Computed values

formula, system, functional, remark, Zn 1s XPS binding energy shift (initial-state approximation) referenced to the mean of all Zn sites in the defect-free film [eV], initial-state zinc 1s core-electron binding energy minus that of the same atom without the defect [eV]
amorphous oxide with a metal composition of In:Ga:Zn = 3:1:1, "Zn atom (neighbours O at 2.04, 2.08, 2.11 and 2.13 Å; H at 1.67 Å; nearest metal Zn at 2.92 Å; 1.67 Å from the defect) at interstitial H (charge -1; as H on metal; nearest metals Zn at 1.7 Å, In at 1.9 Å, In at 3.0 Å, In at 3.3 Å and Ga at 3.4 Å)", r2SCAN, "not checked against measurements; a learned potential made the glass; usually not the lowest form at this charge; without the cell's charged background, about 0.2 eV higher per unit of positive charge; with the core hole its sign may differ", 0.61, 0.41
amorphous In-Ga-Zn oxide (In:Ga:Zn = 1:3:6), "Zn atom (bonded to 4 O; 2.60 Å from the defect) at interstitial H (charge -1; as a hydroxyl; nearest metals Zn at 2.5 Å, Zn at 2.5 Å, Zn at 2.6 Å, Zn at 2.8 Å and Zn at 3.0 Å)", r2SCAN, "not checked against measurements; a learned potential made the glass; it may ionize in a larger cell; metals trap two of the electrons, and in HSE06 such forms are almost never as stable as charge +1; without the cell's charged background, about 0.2 eV higher per unit of positive charge; with the core hole its sign may differ", 0.18, 0.00
a-InGaZnO4 obtained at a quenching rate of 270 K ps⁻¹, "Zn atom (bonded to 5 O; 2.50 Å from the defect) at interstitial H (charge -1; as H on metal; nearest metals In at 1.8 Å, Zn at 2.0 Å, Zn at 2.5 Å, Ga at 3.2 Å and Zn at 3.2 Å)", r2SCAN, "not checked against measurements; a learned potential made the glass; usually not the lowest form at this charge; includes a lasting rearrangement of the glass; without the cell's charged background, about 0.2 eV higher per unit of positive charge; with the core hole its sign may differ", -0.65, -0.56
amorphous oxide with a metal composition of In:Ga:Zn = 2:1:1, "Zn atom (bonded to 4 O; 2.25 Å from the defect) at interstitial H (charge +1; as a hydroxyl; nearest metals Zn at 2.3 Å, Zn at 2.3 Å, In at 2.6 Å, Ga at 2.8 Å and In at 3.0 Å)", r2SCAN, "not checked against measurements; a learned potential made the glass; without the cell's charged background, about 0.2 eV higher per unit of positive charge; with the core hole its sign may differ", 0.22, 0.07
amorphous In-Ga-Zn oxide (In:Ga:Zn = 3:1:2), "Zn atom (bonded to 4 O; 3.44 Å from the defect) at an O vacancy holding two H (charge 0; as two H on metals; the missing O was bonded to 1 In, 1 Ga and 2 Zn; nearest metals Zn at 1.9 Å, Ga at 1.9 Å, Zn at 2.2 Å, In at 2.8 Å and Ga at 3.4 Å)", r2SCAN, not checked against measurements; a learned potential made the glass; with the core hole its sign may differ, -0.17, -0.22
amorphous gallium-zinc oxide (1:1 Ga:Zn), "Zn atom (bonded to 4 O; 3.50 Å from the defect) at an O vacancy holding one H (charge +1; as H on metal; the missing O was bonded to 2 Ga and 1 Zn; nearest metals Zn at 1.9 Å, Ga at 2.1 Å, Ga at 2.2 Å, Ga at 3.2 Å and Zn at 3.2 Å)", r2SCAN, "not checked against measurements; a learned potential made the glass; without the cell's charged background, about 0.2 eV higher per unit of positive charge; with the core hole its sign may differ", -0.04, 0.14
amorphous oxide with a metal composition of In:Ga:Zn = 1:1:2, "Zn atom (bonded to 4 O; 3.58 Å from the defect) at interstitial H (charge +1; as a hydroxyl; nearest metals Zn at 2.2 Å, Zn at 2.4 Å, Zn at 2.5 Å, Ga at 2.5 Å and In at 2.7 Å)", r2SCAN, "not checked against measurements; a learned potential made the glass; without the cell's charged background, about 0.2 eV higher per unit of positive charge; with the core hole its sign may differ", -0.26, -0.08
amorphous oxide with a metal composition of In:Ga:Zn = 4:2:3, "Zn atom (bonded to 4 O; to 5 O without the defect; 3.38 Å from the defect) at interstitial H (charge -1; as H on metal; nearest metals In at 1.8 Å, In at 2.0 Å, Ga at 2.8 Å, Zn at 3.3 Å and Zn at 3.4 Å)", r2SCAN, "not checked against measurements; a learned potential made the glass; usually not the lowest form at this charge; includes a lasting rearrangement of the glass; without the cell's charged background, about 0.2 eV higher per unit of positive charge; with the core hole its sign may differ", 0.03, 0.17
amorphous oxide with a metal composition of In:Ga:Zn = 1:1:4, "Zn atom (bonded to 4 O; 3.21 Å from the defect) at an O vacancy holding two H (charge +2; as one H on metal and a hydroxyl; the missing O was bonded to 1 Ga and 2 Zn; nearest metals Ga at 1.8 Å, Zn at 1.9 Å, Zn at 2.9 Å, Ga at 3.3 Å and Zn at 3.4 Å)", r2SCAN, "not checked against measurements; a learned potential made the glass; without the cell's charged background, about 0.2 eV higher per unit of positive charge; with the core hole its sign may differ", 0.17, -0.04
amorphous gallium-zinc oxide (1:2 Ga:Zn), "Zn atom (bonded to 4 O; 2.35 Å from the defect) at an O vacancy holding one H (charge -1; as H on metal; the missing O was bonded to 4 Zn; nearest metals Zn at 1.6 Å, Zn at 1.8 Å, Zn at 1.9 Å, Zn at 2.1 Å and Zn at 2.9 Å)", r2SCAN, "not checked against measurements; a learned potential made the glass; it may ionize in a larger cell; metals trap two of the electrons, and in HSE06 such forms are almost never as stable as charge +1; without the cell's charged background, about 0.2 eV higher per unit of positive charge; with the core hole its sign may differ", -0.12, -0.12
amorphous oxide with a metal composition of In:Ga:Zn = 2:1:2, "Zn atom (bonded to 4 O; 3.72 Å from the defect) at interstitial H (charge -1; as H on metal; nearest metals Zn at 1.6 Å, Ga at 1.8 Å, In at 3.0 Å, Zn at 3.5 Å and In at 3.5 Å)", r2SCAN, "not checked against measurements; a learned potential made the glass; usually not the lowest form at this charge; includes a lasting rearrangement of the glass; without the cell's charged background, about 0.2 eV higher per unit of positive charge; with the core hole its sign may differ", -0.12, 0.14
amorphous oxide with a metal composition of In:Ga:Zn = 5:1:6, "Zn atom (bonded to 4 O; 3.70 Å from the defect) at an O vacancy (charge 0; the missing O was bonded to 2 In and 2 Zn; nearest metals In at 1.4 Å, Zn at 2.2 Å, Zn at 2.6 Å, Zn at 2.6 Å and In at 2.7 Å)", r2SCAN, not checked against measurements; a learned potential made the glass; with the core hole its sign may differ, 0.31, 0.10
amorphous oxide with a metal composition of In:Ga:Zn = 1:4:1, "Zn atom (bonded to 4 O; to 5 O without the defect; 3.82 Å from the defect) at an O vacancy holding one H (charge -1; as H on metal; the missing O was bonded to 3 Ga; nearest metals Ga at 1.8 Å, Ga at 2.2 Å, Ga at 2.4 Å, Ga at 2.8 Å and Zn at 3.2 Å)", r2SCAN, "not checked against measurements; a learned potential made the glass; it may ionize in a larger cell; metals trap two of the electrons, and in HSE06 such forms are almost never as stable as charge +1; without the cell's charged background, about 0.2 eV higher per unit of positive charge; with the core hole its sign may differ", -0.34, 0.05
amorphous oxide with a metal composition of In:Ga:Zn = 5:1:3, "Zn atom (neighbours O at 1.92, 1.99, 2.07 and 2.21 Å; H at 1.68 Å; nearest metal Zn at 2.77 Å; 1.68 Å from the defect) at interstitial H (charge -1; as H on metal; nearest metals Zn at 1.7 Å, In at 1.7 Å, Zn at 2.5 Å, In at 3.1 Å and In at 3.3 Å)", r2SCAN, "not checked against measurements; a learned potential made the glass; usually not the lowest form at this charge; without the cell's charged background, about 0.2 eV higher per unit of positive charge; with the core hole its sign may differ", 0.02, -0.14
amorphous indium-zinc oxide (1:5 In:Zn), "Zn atom (bonded to 4 O; 3.95 Å from the defect) at an O vacancy holding one H (charge -1; as H on metal; the missing O was bonded to 4 Zn; nearest metals Zn at 1.8 Å, Zn at 1.9 Å, Zn at 2.2 Å, Zn at 2.8 Å and Zn at 3.4 Å)", r2SCAN, "not checked against measurements; a learned potential made the glass; it may ionize in a larger cell; metals trap two of the electrons, and in HSE06 such forms are almost never as stable as charge +1; without the cell's charged background, about 0.2 eV higher per unit of positive charge; with the core hole its sign may differ", 0.10, -0.11
amorphous indium-zinc oxide (1:1 In:Zn), "Zn atom (bonded to 5 O; 3.93 Å from the defect) at an O vacancy (charge +2; the missing O was bonded to 1 In and 3 Zn; nearest metals Zn at 1.9 Å, In at 2.1 Å, Zn at 2.2 Å, Zn at 3.1 Å and Zn at 3.2 Å)", r2SCAN, "not checked against measurements; a learned potential made the glass; without the cell's charged background, about 0.2 eV higher per unit of positive charge; with the core hole its sign may differ", -0.30, 0.08